DFT results

DFT (r2SCAN) predicts that Ag6Au3In2 (space group C2/m) has a density of states within about 0.4 eV of the Fermi level of 0.264 states/eV per atom, a shear modulus (Hill average) of 23.02 GPa, a Young's modulus (Hill average) of 64.46 GPa, a Poisson's ratio (Hill average) of 0.400, a longitudinal speed of sound in a polycrystal of 3.354 km/s and a transverse speed of sound in a polycrystal of 1.370 km/s.
HSE03 gives FePb4 (space group P4/mcc) (remark: doubtful) a density of states within about 0.4 eV of the Fermi level of 0.427 states/eV per atom and a highest zone-centre vibration of the computed cell of 162.7 cm⁻¹.